formula, case, method, remark, result
α-cristobalite SiO2(101) with 4.9 single silanols per nm², "reaction O-AlEt2* → O-Al(CH2CH2)* + C2H6 (hydrogen transfer between ligands; following O-H* + AlEt3 → O-AlEt2* + C2H6; the grafted Al is bonded to one O and one OH of the surface), 1.63 nm² cell", r²SCAN+rVV10, not checked against measurements, "ΔE_rxn (separated products) 1.85 eV; ΔEr to the adsorbed product state, prior to desorption 1.58 eV; ΔE_des of the gaseous product 0.27 eV"
Hf-doped anatase TiO2 (2 Hf replacing Ti per 8 f.u.), "one special quasirandom structure, stress-free, space group P-1, axes of the ideal anatase cell ordered a ≤ b", DFT (PBEsol), not checked against measurements; functionals give different space groups, lattice parameter a 3.817 Å; unit-cell edge length b 3.823 Å; c-axis lattice constant 9.848 Å; V/f.u. 35.92 Å^3; maximum angular distortion of the unit cell from 90° 0.1 degrees
"hydroxylated monoclinic HfO2(-111), with 2.3 terminal OH and 2.3 bridging OH per nm²", "surface Hf atom (bonded to 6 O, and to N of the adsorbate; 1.7 Å below the adsorbate-free surface's top heavy atom; one of 2 alike) beside intact adsorbed Zr(NMe2)4, coverage 0.76 per nm²", PBEsol ΔSCF on r²SCAN+rVV10 geometries, "its lab check passed, but had no case like this; its calibration, in a metal, may not carry over; at best metastable, as a reacted form is lower; less sure for a transition metal in a compound", Hf 4f7/2 XPS binding energy referred to the vacuum level of the surface before adsorption and calibrated to a single measured peak 20.90 eV
reaction BOI(g) → BI(g) + O(g), -, ωB97M-V//ωB97X-D3(BJ), not checked against measurements, BDE(0 K) 8.54 eV
unsupported 12-cation-layer ZrO2 (100) slab cleaved from the antipolar Pbca phase, "orientation given in the axes of a 10.1 × 5.3 × 5.1 Å cell, both faces clean", one-shot HSE06 on r²SCAN+rVV10 orbitals and geometries, not checked against measurements; the k-mesh can miss a band edge, mean IE of the two faces 8.13 eV; electron affinity averaged over both surfaces 2.88 eV; calculated electronic band gap (counting any surface states) 5.2 eV
surface dissociation step CH3CO* + * → CH3C* + O* on Al/Co-terminated CoAl(110), -, RPBE//rev-vdW-DF2, -, barrier height from the adsorbed reactant to the transition state 0.53 eV
Rh_Mo in Mo(110) (site depth 2.1 Å), -, rev-vdW-DF2, this method missed its lab check on pure metals, Rh-for-Mo substitution energy vs. solid rhodium and molybdenum 0.54 eV; segregation energy E_seg with respect to the same type of site at a depth of 4.4 Å (negative if this site is favoured) -0.01 eV
"GaN in the flat-layer P6_3/mmc-type hexagonal structure (planarity imposed), with Zn on 4.17% and Ta on 2.08% of cation sites", "fully relaxed Ga45Zn2TaN48 supercell, one special quasi-random structure", r2SCAN meta-GGA, not checked against measurements, lattice parameter a 3.309 Å; c-axis lattice parameter 4.759 Å
reaction RuF3Cl(g) → RuF2Cl(g) + F(g), -, PBE0-D3(BJ)//ωB97X-D3(BJ), not checked against measurements; a ground state's spin is unsure, BDE(0 K) 3.13 eV
polar o-HfO2 with 3.12% of the cations replaced by Ba and 1.56% of the O sites left vacant as compensation, "biaxially strained (+3%) (001) film, single Hf31BaO63 SQS, coherent polarization reversal, O-crossing path through Pbcm (cation planes traversed)", r²SCAN+rVV10, -, transition-state cell volume normalised by the number of cation sites 33.68 Å^3; calculated electronic band gap (at the transition state) 3.5 eV
"scandium and niobium co-doped tetragonal-phase ZrO2 (P42/nmc), at 6.25% and 6.25% of cation sites, respectively", "fully relaxed Zr28Sc2Nb2O64 supercell, one special quasi-random structure", r2SCAN meta-GGA, not checked against measurements, calculated electronic band gap (counting any defect levels) 3.8 eV
amorphous In-Zn oxide (In:Zn = 2:1), "O atom (bonded to 3 In and 1 Zn; 3.58 Å from the defect) at an O vacancy (charge +2; the missing O was bonded to 3 In; nearest metals In at 2.1 Å, In at 2.6 Å, In at 3.4 Å, In at 3.5 Å and In at 3.5 Å)", r2SCAN meta-GGA, "not checked against measurements; a learned potential made the glass; without the cell's charged background, about 0.2 eV higher per unit of positive charge; with the core hole its sign may differ", "initial-state O 1s binding energy relative to the average for oxygen in the defect-free film 0.20 eV; O 1s binding energy shift in the initial-state approximation, relative to the same atom without the defect 0.13 eV"